At the TASK level, H interstitial near the interface of SiO<sub>2</sub> on both c-plane faces of 4H-SiC (model no. 3) (2.3 Å into the 4H-SiC from interface 2, the C face, (000-1), of 4H-SiC against SiO2, bonded to 1 C at charge +1, bonded to 3 Si at charge -1) (remark: one site in one model; shallow levels aren't counted; its depth differs with its charge) shows an equilibrium defect charge at E<sub>F</sub> − E<sub>V</sub> = 0, referenced to the 4H-SiC valence band of 1 e and a stable charge state for E<sub>F</sub> at the 4H-SiC conduction band minimum of -1 e.

At the TASK level, a near-interface hydrogen interstitial in Al<sub>2</sub>O<sub>3</sub>/4H-SiC(0001) (4.6 Å from interface 2 on the amorphous Al<sub>2</sub>O<sub>3</sub> side, C face (000-1) of 4H-SiC, q = +1: 1 O bonds, q = -1: 1 O bonds) (remark: one site in one model; shallow levels aren't counted; includes a wider rearrangement of the stack; involves a charge that breaks a bond of the interface's own; the H stays a proton, with its electrons on the stack's own atoms; its depth differs with its charge) shows an equilibrium defect charge at E<sub>F</sub> − E<sub>V</sub> = 0, referenced to the 4H-SiC valence band of 1 e and a stable charge state for E<sub>F</sub> at the 4H-SiC conduction band minimum of -1 e.